{"compound": "FeIr2Al4", "space_group": "P4/mmm", "method": "MACE-MPA-0 (machine-learned potential)", "B0 [GPa]": 184}